DFT results

HSE06 predicts that TlTeI3 [P1] has a formation energy of -0.35 eV per atom.
r2SCAN gives monoclinic Ag2CuCoO4 [P2/m, monoclinic] a formation energy of -0.75 eV per atom.
r2SCAN gives hexagonal Sc3SiN2 [P63/mmc, hexagonal] a formation energy of -1.65 eV per atom.
r2SCAN predicts that monoclinic Tb2MgTiO6 [P21/c, monoclinic] has a formation energy of -3.61 eV per atom.
When In2Te5 (phase not stated) is measured, the formation enthalpy is -175.3 kJ/mol (298.15 K). r2SCAN+rVV10 gives monoclinic diindium pentatelluride [C2/m, monoclinic] a formation energy of -0.30 eV per atom.
r2SCAN+U predicts that garnet-type Co3Al2Si3O12 has a formation energy of -2.64 eV per atom.
r2SCAN predicts that orthorhombic BaRh2Zn3 [Cmcm, orthorhombic] has a formation energy of -0.43 eV per atom.
r2SCAN+rVV10 gives orthorhombic K2MnBr5 [Cmcm, orthorhombic] a formation energy of -1.46 eV per atom.
r2SCAN+rVV10 gives cubic caesium bismuthide [Fm-3m, cubic] a formation energy of -0.54 eV per atom.
r2SCAN gives CuInGeS4 [I-4] a formation energy of -0.55 eV per atom.
Experimentally, YbF2 (Fm-3m) has a formation enthalpy of -1184 kJ/mol, or -4.09 eV/atom (298 K). r2SCAN predicts that tetragonal ytterbium(II) fluoride [P42/mnm, tetragonal] has a formation energy of -3.92 eV per atom.
r2SCAN predicts that hexagonal Zr5Pb3Te [P63/mcm, hexagonal] has a formation energy of -0.49 eV per atom.
r2SCAN gives Y4PdZn [F-43m] a formation energy of -0.43 eV per atom.
r2SCAN gives orthorhombic Y2CuGaGe2 [Imm2, orthorhombic] a formation energy of -0.77 eV per atom.
r2SCAN predicts that perovskite gadolinium scandate has a formation energy of -3.81 eV per atom.
r2SCAN predicts that cubic CaGa5O8 [F-43m, cubic] has a formation energy of -2.07 eV per atom.